First-principles data

At the GGA-PBEsol level, AlTiW (space group Cmcm) shows a phonon-limited resistivity at 300 K of 34.1 μΩ cm.